r2SCAN+rVV10 run on Ba₂AgO₂Br (R3̄m), (101̄7) face finished: surface energy γ = 0.55 J m-2
DFT-r2SCAN run on ScAu₂In (Fm3̄m), (111) face finished: surface energy γ = 1.07 J m-2
r2SCAN+rVV10 run on LaRhGe₂ (Cmcm), (131) face finished: surface energy γ = 1.28 J m-2
DFT-r2SCAN run on LaMg₂Ga₂ (P4/mmm), (211) face finished: surface energy γ = 1.08 J m-2